Computed values

crystal & space group & system & method & remark & highest zone-center phonon [cm⁻¹] \\
\hline
yttrium palladium telluride Y2PdTe & R3m & - & DFT (PBEsol) & without LO-TO splitting & 179 \\
HfNbSi2C4 & P3m1 & -2.25% biaxial strain parallel to (0001), zero out-of-plane strain & hybrid DFT (HSE06) & without LO-TO splitting & 868 \\